Relaxed structures from a DFT study of ZrCp(NMe2)3 adsorbed on hydroxylated monoclinic HfO2(001), with 7.6 bridging OH per nm²

They can include metastable forms and reference structures, such as a clean host or a free molecule. Learned potentials proposed many of the starting structures, and made any amorphous part.

A slab (C11H39Hf32N3O72Zr), relaxed in r2SCAN+rVV10 with the first 36 atoms held:
158
Lattice="10.179 0 0 0 10.3684 0 0 0 35" pbc="T T F"
H 3.292 1.962 5
H 8.381 1.962 5.001
H 3.289 7.146 5
H 8.379 7.145 5
O 3.831 1.323 5.473
O 8.92 1.323 5.473
O 3.829 6.508 5.472
O 8.919 6.507 5.472
H 0.565 0.193 5.641
H 5.654 0.192 5.641
H 0.564 5.377 5.64
H 5.653 5.374 5.643
O 4.339 3.885 5.775
O 9.429 3.885 5.775
O 4.34 9.069 5.774
O 9.429 9.069 5.774
O 1.188 0.791 6.1
O 6.277 0.791 6.099
O 1.187 5.975 6.099
O 6.276 5.973 6.1
Hf 2.993 4.966 6.691
Hf 8.083 4.966 6.691
Hf 2.994 10.15 6.691
Hf 8.083 10.15 6.691
Hf 5.069 2.405 6.925
Hf 10.159 2.406 6.925
Hf 5.069 7.59 6.924
Hf 10.158 7.59 6.924
O 1.733 3.438 7.218
O 6.823 3.437 7.218
O 1.733 8.621 7.218
O 6.823 8.621 7.218
O 3.591 1.225 8.029
O 8.681 1.225 8.029
O 3.591 6.409 8.028
O 8.681 6.409 8.028
O 4.037 3.884 8.302
O 9.123 3.888 8.307
O 4.044 9.074 8.301
O 9.119 9.076 8.323
O 5.907 1.645 8.841
O 0.807 6.843 8.848
O 5.902 6.835 8.833
O 0.797 1.662 8.855
Hf 2.467 2.767 9.194
Hf 7.559 2.77 9.206
Hf 2.466 7.961 9.194
Hf 7.544 7.965 9.208
Hf 4.702 5.394 9.642
Hf 4.716 0.209 9.656
Hf 9.783 0.219 9.67
Hf 9.785 5.401 9.65
O 1.308 4.277 9.918
O 6.393 4.255 9.932
O 1.313 9.481 9.902
O 6.41 9.462 9.961
O 3.144 1.322 10.583
O 3.128 6.503 10.587
O 8.216 6.521 10.591
O 8.201 1.331 10.653
O 3.634 9.012 10.839
O 3.623 3.832 10.856
O 8.718 3.825 10.865
O 8.711 9.037 10.91
O 5.455 6.067 11.505
O 0.338 0.866 11.566
O 5.454 0.888 11.568
O 0.322 6.041 11.555
Hf 2.037 4.936 11.793
Hf 7.163 4.955 11.802
Hf 2.061 10.128 11.787
Hf 7.165 10.144 11.877
Hf 4.299 7.562 12.232
Hf 4.285 2.405 12.255
Hf 9.361 2.388 12.305
Hf 9.363 7.591 12.278
O 0.92 8.595 12.5
O 0.877 3.442 12.572
O 5.954 3.521 12.631
O 5.997 8.643 12.565
O 2.727 1.275 13.127
O 2.706 6.45 13.136
O 7.801 6.45 13.162
O 7.765 1.29 13.328
O 3.162 3.94 13.405
O 8.274 3.954 13.403
O 3.195 9.114 13.368
O 8.287 9.168 13.542
O 5.005 6.896 14.202
O 4.983 1.815 14.285
O 10.051 1.808 14.316
O 10.079 6.988 14.269
Hf 1.688 7.927 14.442
Hf 1.682 2.741 14.503
Hf 6.758 2.804 14.513
Hf 6.705 8.038 14.542
Hf 3.825 0.161 14.712
Hf 3.733 5.393 14.744
Hf 8.816 5.436 14.762
Hf 8.847 0.269 14.996
O 0.535 9.637 15.014
O 0.52 4.46 15.219
O 5.517 9.51 15.181
O 5.551 4.438 15.32
H 1.155 10.317 15.375
O 2.405 1.229 15.637
H 1.135 5.107 15.629
H 6.19 5.11 15.644
O 2.401 6.47 15.69
O 7.5 6.556 15.735
O 8.016 3.868 15.854
O 2.894 8.998 15.934
O 7.36 1.366 16.015
O 2.925 3.811 15.975
H 3.45 8.269 16.225
O 7.989 9.088 16.182
H 3.55 3.141 16.265
H 8.501 8.309 16.431
H 5.87 9.956 16.707
H 7.76 3.643 16.824
H 9.717 2.793 16.955
H 1.118 2.021 17.145
H 4.459 1.25 17.209
H 1.274 9.906 17.162
N 9.667 0.689 17.297
C 0.084 2.022 17.501
H 5.318 3.009 17.571
H 4.833 8.207 17.727
N 5.795 10.083 17.749
C 0.422 10.055 17.819
H 3.667 10.18 17.836
C 4.539 0.459 17.957
H 5.774 4.643 17.998
H 6.577 8.148 18.013
H 10.104 9.091 17.96
Zr 7.671 1.065 18.086
C 5.667 8.7 18.239
N 7.303 3.211 18.253
C 5.898 3.591 18.286
H 0.133 2.279 18.571
H 7.907 5.189 18.59
H 0.834 0.009 18.779
H 4.503 0.931 18.94
H 9.127 3.978 18.989
C 8.059 4.188 19.021
H 5.445 3.467 19.283
H 5.466 8.668 19.308
H 7.748 8.744 19.972
H 7.748 4.237 20.076
C 7.794 9.806 20.15
H 9.967 10.182 20.234
C 8.967 0.199 20.285
H 5.659 0.028 20.433
C 6.699 0.306 20.394
C 8.611 1.532 20.552
C 7.202 1.592 20.636
H 9.292 2.352 20.712
H 6.613 2.47 20.854

A slab (C11H39Hf32N3O72Zr), relaxed in r2SCAN+rVV10 with the first 36 atoms held:
158
Lattice="10.179 0 0 0 10.3684 0 0 0 35" pbc="T T F"
H 3.292 1.962 5
H 8.381 1.962 5.001
H 3.289 7.146 5
H 8.379 7.145 5
O 3.831 1.323 5.473
O 8.92 1.323 5.473
O 3.829 6.508 5.472
O 8.919 6.507 5.472
H 0.565 0.193 5.641
H 5.654 0.192 5.641
H 0.564 5.377 5.64
H 5.653 5.374 5.643
O 4.339 3.885 5.775
O 9.429 3.885 5.775
O 4.34 9.069 5.774
O 9.429 9.069 5.774
O 1.188 0.791 6.1
O 6.277 0.791 6.099
O 1.187 5.975 6.099
O 6.276 5.973 6.1
Hf 2.993 4.966 6.691
Hf 8.083 4.966 6.691
Hf 2.994 10.15 6.691
Hf 8.083 10.15 6.691
Hf 5.069 2.405 6.925
Hf 10.159 2.406 6.925
Hf 5.069 7.59 6.924
Hf 10.158 7.59 6.924
O 1.733 3.438 7.218
O 6.823 3.437 7.218
O 1.733 8.621 7.218
O 6.823 8.621 7.218
O 3.591 1.225 8.029
O 8.681 1.225 8.029
O 3.591 6.409 8.028
O 8.681 6.409 8.028
O 4.044 3.889 8.302
O 9.119 3.891 8.324
O 4.036 9.069 8.303
O 9.123 9.072 8.307
O 0.808 1.657 8.846
O 5.901 1.652 8.835
O 5.907 6.832 8.841
O 0.798 6.844 8.853
Hf 2.466 2.776 9.195
Hf 7.545 2.781 9.209
Hf 2.466 7.95 9.194
Hf 7.559 7.955 9.206
Hf 4.7 0.211 9.644
Hf 9.785 0.217 9.651
Hf 4.717 5.392 9.654
Hf 9.782 5.404 9.67
O 1.309 4.293 9.906
O 6.395 9.444 9.928
O 1.307 9.459 9.921
O 6.413 4.28 9.957
O 3.127 1.321 10.587
O 8.217 1.337 10.592
O 3.144 6.506 10.581
O 8.202 6.516 10.652
O 3.633 3.831 10.84
O 8.713 3.852 10.913
O 3.621 9.018 10.86
O 8.72 9.01 10.864
O 5.451 0.881 11.51
O 0.325 0.86 11.553
O 0.339 6.054 11.566
O 5.455 6.068 11.561
Hf 2.058 4.944 11.789
Hf 2.037 10.117 11.796
Hf 7.163 10.14 11.8
Hf 7.167 4.961 11.876
Hf 4.299 2.384 12.231
Hf 9.362 2.404 12.281
Hf 4.289 7.582 12.251
Hf 9.36 7.574 12.308
O 0.918 3.412 12.51
O 5.999 3.46 12.56
O 0.879 8.63 12.583
O 5.958 8.696 12.615
O 2.707 1.262 13.137
O 2.724 6.463 13.124
O 7.799 1.268 13.161
O 7.767 6.473 13.325
O 3.191 3.934 13.371
O 3.174 9.111 13.422
O 8.27 9.139 13.399
O 8.286 3.983 13.547
O 4.993 1.735 14.201
O 10.086 1.788 14.269
O 4.98 6.991 14.268
O 10.046 6.994 14.316
Hf 1.686 2.742 14.448
Hf 6.699 2.863 14.543
Hf 1.686 7.911 14.508
Hf 6.749 7.99 14.508
Hf 3.75 0.206 14.727
Hf 3.812 5.353 14.717
Hf 8.806 0.249 14.764
O 0.521 4.437 15.031
Hf 8.844 5.454 14.999
O 5.506 4.329 15.175
O 0.5 9.641 15.25
O 5.584 9.658 15.268
H 1.152 5.132 15.365
H 1.131 10.347 15.519
O 2.328 6.358 15.615
H 6.216 10.335 15.598
O 2.402 1.264 15.694
O 7.49 1.374 15.735
O 8.02 9.045 15.849
O 2.897 3.8 15.938
O 2.964 8.97 15.948
O 7.347 6.555 16.008
H 3.479 3.078 16.196
O 7.965 3.911 16.19
H 8.472 3.133 16.449
H 5.841 4.804 16.687
H 7.752 8.831 16.819
H 2.542 9.231 16.77
H 9.718 7.981 16.97
H 4.484 6.552 17.128
H 1.109 7.174 17.149
H 1.239 4.717 17.184
N 9.64 5.878 17.307
C 0.076 7.2 17.512
H 5.289 8.33 17.492
N 5.743 4.96 17.724
H 3.621 5.142 17.748
H 4.697 3.131 17.751
C 0.382 4.866 17.835
C 4.512 5.76 17.881
H 6.443 3.002 18.019
H 10.056 3.906 17.964
H 5.813 9.918 17.997
Zr 7.63 6.271 18.076
C 5.558 3.595 18.242
N 7.274 8.421 18.239
C 5.88 8.849 18.245
H 7.944 0.011 18.561
H 0.131 7.454 18.583
H 0.783 5.18 18.803
H 4.466 6.242 18.86
H 9.108 9.131 19.008
C 8.049 9.381 19.011
H 5.401 8.711 19.229
H 5.368 3.592 19.314
H 7.596 3.591 19.976
H 7.718 9.458 20.057
C 7.683 4.651 20.15
H 9.868 4.933 20.236
C 8.885 5.363 20.283
H 5.571 5.332 20.417
C 6.622 5.566 20.384
C 8.584 6.712 20.544
C 7.178 6.83 20.626
H 9.298 7.505 20.705
H 6.624 7.731 20.837

A slab (C11H39Hf32N3O72Zr), relaxed in r2SCAN+rVV10 with the first 36 atoms held:
158
Lattice="10.179 0 0 0 10.3684 0 0 0 35" pbc="T T F"
H 3.292 1.962 5
H 8.381 1.962 5.001
H 3.289 7.146 5
H 8.379 7.145 5
O 3.831 1.323 5.473
O 8.92 1.323 5.473
O 3.829 6.508 5.472
O 8.919 6.507 5.472
H 0.565 0.193 5.641
H 5.654 0.192 5.641
H 0.564 5.377 5.64
H 5.653 5.374 5.643
O 4.339 3.885 5.775
O 9.429 3.885 5.775
O 4.34 9.069 5.774
O 9.429 9.069 5.774
O 1.188 0.791 6.1
O 6.277 0.791 6.099
O 1.187 5.975 6.099
O 6.276 5.973 6.1
Hf 2.993 4.966 6.691
Hf 8.083 4.966 6.691
Hf 2.994 10.15 6.691
Hf 8.083 10.15 6.691
Hf 5.069 2.405 6.925
Hf 10.159 2.406 6.925
Hf 5.069 7.59 6.924
Hf 10.158 7.59 6.924
O 1.733 3.438 7.218
O 6.823 3.437 7.218
O 1.733 8.621 7.218
O 6.823 8.621 7.218
O 3.591 1.225 8.029
O 8.681 1.225 8.029
O 3.591 6.409 8.028
O 8.681 6.409 8.028
O 4.034 3.887 8.312
O 9.123 3.886 8.314
O 4.035 9.072 8.31
O 9.124 9.073 8.31
O 0.814 1.645 8.837
O 5.904 1.645 8.836
O 0.814 6.827 8.835
O 5.904 6.828 8.836
Hf 2.464 2.77 9.203
Hf 7.552 2.771 9.204
Hf 2.463 7.956 9.201
Hf 7.553 7.956 9.201
Hf 4.7 0.216 9.656
Hf 9.788 0.218 9.656
Hf 4.701 5.401 9.655
Hf 9.79 5.4 9.655
O 1.299 4.256 9.946
O 6.389 4.258 9.949
O 1.299 9.448 9.941
O 6.39 9.447 9.944
O 3.13 1.326 10.598
O 8.217 1.326 10.601
O 3.131 6.51 10.596
O 8.219 6.509 10.595
O 3.624 3.836 10.878
O 8.712 3.836 10.883
O 3.624 9.022 10.872
O 8.713 9.021 10.871
O 0.355 0.899 11.543
O 5.45 0.899 11.539
O 0.362 6.079 11.53
O 5.451 6.082 11.535
Hf 2.056 4.946 11.818
Hf 7.146 4.947 11.822
Hf 2.054 10.131 11.815
Hf 7.151 10.133 11.819
Hf 4.288 2.399 12.275
Hf 9.374 2.4 12.285
Hf 4.288 7.583 12.269
Hf 9.379 7.58 12.264
O 0.858 3.509 12.63
O 5.953 3.503 12.629
O 0.872 8.671 12.603
O 5.963 8.682 12.611
O 2.703 1.282 13.17
O 7.798 1.277 13.184
O 2.709 6.46 13.166
O 7.807 6.469 13.165
O 3.171 3.944 13.44
O 3.172 9.129 13.429
O 8.286 9.129 13.432
O 8.26 3.953 13.451
O 4.994 1.762 14.278
O 10.073 1.784 14.294
O 10.088 6.937 14.269
O 4.987 6.953 14.263
Hf 1.669 2.772 14.547
Hf 1.675 7.938 14.527
Hf 6.776 7.938 14.526
Hf 6.764 2.766 14.556
Hf 3.729 0.219 14.777
Hf 8.83 0.204 14.8
Hf 3.752 5.399 14.785
Hf 8.826 5.405 14.804
O 5.572 4.403 15.339
O 0.508 9.599 15.265
O 5.543 9.593 15.303
O 0.482 4.402 15.353
H 6.186 10.264 15.624
O 2.4 1.309 15.725
O 7.46 1.283 15.731
H 6.205 5.071 15.703
O 7.388 6.406 15.685
O 2.409 6.48 15.717
H 1.102 5.016 15.796
H 1.095 10.196 15.768
O 7.993 9.004 15.917
O 8.03 3.836 16.016
O 2.922 3.857 16.006
O 2.915 9.034 15.996
H 3.479 3.196 16.424
H 8.627 3.179 16.386
H 3.479 8.373 16.407
H 7.655 9.096 16.86
H 9.735 8.108 17.276
H 9.486 6.37 17.434
H 0.075 2.12 17.5
H 5.533 7.865 17.602
H 0.931 7.069 17.692
H 5.39 10.282 17.725
H 1.849 0.449 17.778
C 10.036 7.228 17.864
H 8.672 1.851 18.257
C 9.746 1.682 18.377
H 6.886 7.023 18.361
N 10.042 0.272 18.502
H 6.667 0.841 18.506
C 6.227 7.886 18.459
N 6.993 9.123 18.473
C 1.298 0.057 18.639
C 6.106 10.273 18.56
H 1.525 9.357 18.716
H 10.093 2.263 19.25
N 9.723 7.38 19.275
H 5.617 7.77 19.369
H 1.697 0.555 19.541
Zr 8.866 9.223 19.47
H 5.514 10.269 19.488
H 9.666 5.32 19.698
H 1.069 6.075 19.918
C 10.166 6.24 20.036
H 7.675 1.278 21.085
H 9.954 6.37 21.096
C 8.117 0.33 21.358
H 0.108 0.82 21.493
H 6.357 9.334 21.454
C 9.495 0.09 21.575
C 7.423 9.48 21.552
C 8.369 8.486 21.872
C 9.653 9.089 21.882
H 8.15 7.446 22.059
H 0.41 8.588 22.079

A slab (C11H39Hf32N3O72Zr), relaxed in r2SCAN+rVV10 with the first 36 atoms held:
158
Lattice="10.179 0 0 0 10.3684 0 0 0 35" pbc="T T F"
H 3.292 1.962 5
H 8.381 1.962 5.001
H 3.289 7.146 5
H 8.379 7.145 5
O 3.831 1.323 5.473
O 8.92 1.323 5.473
O 3.829 6.508 5.472
O 8.919 6.507 5.472
H 0.565 0.193 5.641
H 5.654 0.192 5.641
H 0.564 5.377 5.64
H 5.653 5.374 5.643
O 4.339 3.885 5.775
O 9.429 3.885 5.775
O 4.34 9.069 5.774
O 9.429 9.069 5.774
O 1.188 0.791 6.1
O 6.277 0.791 6.099
O 1.187 5.975 6.099
O 6.276 5.973 6.1
Hf 2.993 4.966 6.691
Hf 8.083 4.966 6.691
Hf 2.994 10.15 6.691
Hf 8.083 10.15 6.691
Hf 5.069 2.405 6.925
Hf 10.159 2.406 6.925
Hf 5.069 7.59 6.924
Hf 10.158 7.59 6.924
O 1.733 3.438 7.218
O 6.823 3.437 7.218
O 1.733 8.621 7.218
O 6.823 8.621 7.218
O 3.591 1.225 8.029
O 8.681 1.225 8.029
O 3.591 6.409 8.028
O 8.681 6.409 8.028
O 4.035 3.882 8.307
O 9.122 3.887 8.315
O 4.04 9.072 8.305
O 9.119 9.073 8.327
O 0.808 1.649 8.842
O 5.908 1.644 8.832
O 0.813 6.832 8.837
O 5.905 6.83 8.828
Hf 2.465 2.768 9.2
Hf 7.556 2.769 9.205
Hf 2.461 7.962 9.194
Hf 7.543 7.962 9.21
Hf 4.705 5.395 9.644
Hf 4.714 0.213 9.653
Hf 9.786 0.223 9.667
Hf 9.784 5.407 9.654
O 1.296 4.263 9.936
O 6.392 4.252 9.94
O 1.3 9.459 9.929
O 6.408 9.461 9.953
O 3.143 1.325 10.589
O 8.212 1.332 10.626
O 3.128 6.508 10.588
O 8.222 6.525 10.593
O 3.621 3.839 10.871
O 8.714 3.835 10.89
O 3.622 9.02 10.85
O 8.712 9.043 10.929
O 0.358 0.899 11.547
O 5.466 0.905 11.539
O 0.346 6.077 11.538
O 5.463 6.085 11.496
Hf 2.035 4.929 11.809
Hf 7.154 4.945 11.821
Hf 2.061 10.137 11.807
Hf 7.164 10.153 11.862
Hf 4.266 7.551 12.218
Hf 4.298 2.4 12.266
Hf 9.367 2.393 12.302
Hf 9.372 7.587 12.286
O 0.87 3.472 12.611
O 5.944 3.539 12.642
O 0.887 8.661 12.575
O 5.954 8.671 12.56
O 2.698 6.442 13.146
O 2.732 1.27 13.152
O 7.803 1.284 13.243
O 7.805 6.444 13.155
O 3.169 3.927 13.434
O 3.199 9.105 13.403
O 8.272 3.945 13.472
O 8.249 9.146 13.581
O 5.026 1.769 14.247
O 5.003 6.859 14.173
O 10.097 1.758 14.306
O 10.108 6.955 14.251
Hf 1.698 2.726 14.527
Hf 1.698 7.944 14.487
Hf 6.62 8.044 14.492
Hf 6.77 2.782 14.562
Hf 3.845 0.162 14.755
Hf 3.729 5.377 14.77
Hf 8.803 5.487 14.783
Hf 8.847 0.266 14.954
O 0.534 9.577 15.203
O 0.456 4.406 15.27
O 5.523 9.484 15.278
O 5.519 4.373 15.403
O 2.485 1.278 15.691
H 1.068 5.005 15.74
O 2.425 6.486 15.705
O 7.542 6.706 15.722
H 1.141 10.196 15.652
O 7.509 1.42 15.825
H 6.129 4.913 15.932
O 2.875 3.841 16.01
O 7.944 4.015 16.043
O 2.914 9.018 15.988
H 8.265 8.175 16.334
H 3.496 8.302 16.261
O 8.128 9.151 16.344
H 3.455 3.17 16.381
H 8.551 3.365 16.407
H 6.066 9.84 16.897
H 0.055 2.618 17.04
H 0.104 7.843 17.097
H 1.675 0.491 17.431
H 9.677 6.2 17.367
H 4.285 0.752 17.638
N 9.75 0.652 17.679
H 5.829 1.637 17.765
C 9.732 2.093 17.864
H 8.703 2.454 17.936
C 9.921 7.156 17.864
H 5.698 7.848 17.893
N 6.009 9.925 17.934
H 0.907 9.4 18.024
C 0.878 0.122 18.083
H 4.205 8.812 18.061
C 5.252 0.798 18.157
C 5.254 8.731 18.36
H 0.584 6.939 18.541
Zr 8.269 9.7 18.48
N 8.76 7.675 18.556
H 7.978 5.742 18.694
H 0.078 2.407 18.777
H 1.133 0.412 19.114
H 5.051 0.957 19.215
C 8.152 6.619 19.335
H 5.294 8.61 19.443
H 7.184 6.918 19.735
H 7.361 2.002 20.073
H 8.784 6.293 20.18
C 7.739 1.033 20.366
H 9.937 1.335 20.391
C 9.094 0.681 20.534
H 5.888 10.218 20.736
C 6.964 10.265 20.706
C 9.16 9.699 20.924
C 7.835 9.221 21.049
H 10.059 9.129 21.105
H 7.547 8.233 21.367

A slab (C11H39Hf32N3O72Zr), relaxed in r2SCAN+rVV10 with the first 36 atoms held:
158
Lattice="10.179 0 0 0 10.3684 0 0 0 35" pbc="T T F"
H 3.292 1.962 5
H 8.381 1.962 5.001
H 3.289 7.146 5
H 8.379 7.145 5
O 3.831 1.323 5.473
O 8.92 1.323 5.473
O 3.829 6.508 5.472
O 8.919 6.507 5.472
H 0.565 0.193 5.641
H 5.654 0.192 5.641
H 0.564 5.377 5.64
H 5.653 5.374 5.643
O 4.339 3.885 5.775
O 9.429 3.885 5.775
O 4.34 9.069 5.774
O 9.429 9.069 5.774
O 1.188 0.791 6.1
O 6.277 0.791 6.099
O 1.187 5.975 6.099
O 6.276 5.973 6.1
Hf 2.993 4.966 6.691
Hf 8.083 4.966 6.691
Hf 2.994 10.15 6.691
Hf 8.083 10.15 6.691
Hf 5.069 2.405 6.925
Hf 10.159 2.406 6.925
Hf 5.069 7.59 6.924
Hf 10.158 7.59 6.924
O 1.733 3.438 7.218
O 6.823 3.437 7.218
O 1.733 8.621 7.218
O 6.823 8.621 7.218
O 3.591 1.225 8.029
O 8.681 1.225 8.029
O 3.591 6.409 8.028
O 8.681 6.409 8.028
O 4.042 3.887 8.304
O 9.121 3.892 8.317
O 4.037 9.071 8.304
O 9.121 9.07 8.311
O 5.902 1.648 8.836
O 0.809 1.653 8.846
O 0.801 6.842 8.849
O 5.908 6.83 8.838
Hf 2.466 2.775 9.197
Hf 7.548 2.778 9.206
Hf 2.465 7.951 9.194
Hf 7.557 7.953 9.207
Hf 4.697 0.214 9.647
Hf 9.788 0.214 9.654
Hf 4.718 5.392 9.656
Hf 9.781 5.404 9.664
O 1.309 4.291 9.909
O 1.303 9.449 9.93
O 6.391 9.442 9.937
O 6.407 4.269 9.959
O 3.127 1.322 10.591
O 8.216 1.331 10.594
O 3.14 6.507 10.585
O 8.205 6.512 10.64
O 3.631 3.831 10.848
O 8.716 3.848 10.886
O 3.619 9.02 10.858
O 8.712 9.006 10.878
O 0.334 0.862 11.545
O 5.452 0.889 11.522
O 5.456 6.072 11.55
O 0.337 6.059 11.568
Hf 2.052 4.939 11.791
Hf 2.043 10.122 11.804
Hf 7.154 10.136 11.801
Hf 7.173 4.958 11.87
Hf 4.299 2.394 12.246
Hf 4.278 7.577 12.243
Hf 9.379 2.414 12.264
Hf 9.355 7.566 12.316
O 0.925 3.411 12.516
O 5.994 3.471 12.588
O 0.857 8.657 12.608
O 5.945 8.695 12.616
O 2.724 1.263 13.149
O 2.698 6.462 13.131
O 7.803 1.287 13.161
O 7.768 6.473 13.295
O 3.189 3.934 13.384
O 3.164 9.126 13.418
O 8.247 9.147 13.425
O 8.321 3.968 13.485
O 4.992 1.769 14.247
O 4.979 6.951 14.222
O 10.089 1.763 14.259
O 10.026 7.019 14.345
Hf 1.696 2.726 14.474
Hf 6.793 2.748 14.504
Hf 1.671 7.944 14.522
Hf 6.726 7.969 14.509
Hf 3.74 5.38 14.72
Hf 3.758 0.208 14.765
Hf 8.825 0.231 14.77
O 0.583 4.441 15.049
Hf 8.878 5.405 15.014
O 5.566 4.42 15.21
O 0.473 9.607 15.311
O 5.594 9.618 15.308
H 1.166 5.069 15.531
H 6.176 5.121 15.537
O 2.388 6.439 15.643
H 6.237 10.316 15.621
O 7.387 1.192 15.686
O 2.422 1.293 15.702
H 1.106 10.221 15.737
O 7.99 3.747 15.938
O 7.264 6.468 15.897
O 2.905 9.019 15.94
O 2.932 3.829 15.95
O 8.053 8.973 15.961
H 8.782 8.357 16.097
H 3.447 3.123 16.352
H 4.735 7.375 16.372
H 3.256 8.525 16.686
H 7.751 3.762 16.908
N 9.434 5.753 17.246
H 1.112 6.783 17.162
H 9.897 7.861 17.192
H 5.368 3.525 17.317
C 4.909 7.207 17.42
H 0.998 4.564 17.536
C 0.108 6.914 17.567
H 9.657 3.681 17.708
H 4.021 5.204 17.771
C 10.143 4.637 17.894
H 5.93 9.097 18.018
H 6.206 2.202 18.135
C 4.562 6.06 18.146
Zr 7.226 6.2 18.096
C 5.874 3.244 18.239
C 5.545 8.126 18.294
N 7.019 4.113 18.48
H 8.517 8.904 18.528
H 0.195 7.022 18.65
H 0.027 4.805 18.977
H 5.147 3.283 19.064
H 8.133 2.584 19.43
C 4.972 6.264 19.49
C 7.731 3.586 19.639
N 8.279 7.129 19.645
C 5.536 7.547 19.582
C 8.588 8.538 19.556
H 8.569 4.218 19.926
H 9.604 8.767 19.913
H 7.888 9.141 20.162
H 4.845 5.564 20.303
H 7.06 3.495 20.508
H 5.921 8.003 20.48
C 8.19 6.713 21.024
H 7.691 5.747 21.126
H 9.185 6.619 21.485
H 7.623 7.435 21.637

A slab (C11H39Hf32N3O72Zr), relaxed in r2SCAN+rVV10 with the first 36 atoms held:
158
Lattice="10.179 0 0 0 10.3684 0 0 0 35" pbc="T T F"
H 3.292 1.962 5
H 8.381 1.962 5.001
H 3.289 7.146 5
H 8.379 7.145 5
O 3.831 1.323 5.473
O 8.92 1.323 5.473
O 3.829 6.508 5.472
O 8.919 6.507 5.472
H 0.565 0.193 5.641
H 5.654 0.192 5.641
H 0.564 5.377 5.64
H 5.653 5.374 5.643
O 4.339 3.885 5.775
O 9.429 3.885 5.775
O 4.34 9.069 5.774
O 9.429 9.069 5.774
O 1.188 0.791 6.1
O 6.277 0.791 6.099
O 1.187 5.975 6.099
O 6.276 5.973 6.1
Hf 2.993 4.966 6.691
Hf 8.083 4.966 6.691
Hf 2.994 10.15 6.691
Hf 8.083 10.15 6.691
Hf 5.069 2.405 6.925
Hf 10.159 2.406 6.925
Hf 5.069 7.59 6.924
Hf 10.158 7.59 6.924
O 1.733 3.438 7.218
O 6.823 3.437 7.218
O 1.733 8.621 7.218
O 6.823 8.621 7.218
O 3.591 1.225 8.029
O 8.681 1.225 8.029
O 3.591 6.409 8.028
O 8.681 6.409 8.028
O 4.034 3.887 8.313
O 9.123 3.887 8.313
O 4.034 9.071 8.31
O 9.124 9.072 8.309
O 0.813 1.646 8.837
O 5.904 1.643 8.836
O 0.813 6.829 8.837
O 5.904 6.828 8.836
Hf 2.463 2.771 9.203
Hf 7.552 2.771 9.204
Hf 2.463 7.955 9.202
Hf 7.553 7.955 9.2
Hf 4.698 0.216 9.655
Hf 9.788 0.217 9.655
Hf 4.701 5.402 9.655
Hf 9.791 5.399 9.655
O 1.301 4.258 9.947
O 6.39 4.26 9.947
O 1.301 9.45 9.94
O 6.385 9.441 9.945
O 3.128 1.327 10.598
O 8.218 1.326 10.599
O 3.13 6.509 10.596
O 8.219 6.509 10.597
O 3.625 3.837 10.88
O 8.713 3.837 10.881
O 3.623 9.021 10.873
O 8.711 9.021 10.866
O 0.357 0.899 11.541
O 5.447 0.899 11.536
O 0.36 6.077 11.534
O 5.451 6.083 11.538
Hf 2.059 4.948 11.821
Hf 7.145 4.945 11.822
Hf 2.056 10.132 11.816
Hf 7.145 10.132 11.815
Hf 4.289 2.4 12.275
Hf 9.379 2.401 12.279
Hf 4.289 7.584 12.274
Hf 9.374 7.58 12.262
O 0.868 3.502 12.627
O 5.964 3.489 12.618
O 0.869 8.673 12.599
O 5.95 8.692 12.628
O 2.712 1.283 13.173
O 7.801 1.28 13.176
O 2.711 6.465 13.168
O 7.799 6.469 13.171
O 3.177 3.95 13.446
O 8.266 3.954 13.448
O 3.172 9.133 13.431
O 8.266 9.133 13.416
O 5.005 1.75 14.28
O 10.08 1.776 14.282
O 10.075 6.948 14.262
O 4.983 6.954 14.273
Hf 1.675 2.766 14.546
Hf 6.775 2.753 14.545
Hf 1.667 7.943 14.525
Hf 6.778 7.937 14.541
Hf 3.744 0.209 14.786
Hf 8.843 0.194 14.78
Hf 3.743 5.404 14.802
Hf 8.828 5.406 14.802
O 0.483 4.405 15.336
O 5.581 4.393 15.296
O 0.531 9.633 15.261
O 5.564 9.578 15.347
O 2.384 1.276 15.718
O 7.497 1.28 15.731
H 6.205 5.07 15.658
O 7.392 6.408 15.7
O 2.346 6.458 15.702
H 6.208 10.216 15.722
H 1.149 10.288 15.659
H 1.106 5.043 15.75
O 8.065 8.974 15.91
O 2.928 3.841 16.006
O 8.033 3.832 16.009
O 2.934 9.008 15.994
H 3.512 8.324 16.346
H 3.48 3.191 16.448
H 8.618 3.171 16.39
H 8.267 8.632 16.828
H 4.787 6.471 16.94
H 10.097 6.978 17.143
H 0.357 9.239 17.652
H 6.69 4.84 17.799
H 4.796 9.571 17.854
H 7.151 0.45 17.963
H 8.83 6.085 18.004
C 4.585 6.527 18.03
C 9.555 6.897 18.102
H 4.005 7.434 18.203
H 3.947 5.668 18.278
N 8.896 8.154 18.433
C 9.889 9.216 18.537
H 9.406 10.191 18.632
C 5.373 9.745 18.749
C 6.62 0.034 18.809
C 6.41 5.195 18.797
N 5.816 6.53 18.768
H 0.122 6.607 18.858
H 5.708 4.471 19.235
H 7.311 5.185 19.419
H 0.37 9.081 19.408
Zr 7.08 7.967 19.526
C 5.018 9.346 20.061
C 7.04 0.041 20.162
H 4.126 8.805 20.341
H 7.96 0.462 20.542
C 6.046 9.762 20.938
N 7.763 7.074 21.254
H 9.54 8.194 21.262
H 6.058 5.903 21.602
C 8.953 7.549 21.923
H 6.077 9.603 22.006
C 6.959 6.241 22.12
H 9.603 6.716 22.228
H 7.515 5.349 22.445
H 8.716 8.125 22.833
H 6.646 6.776 23.031
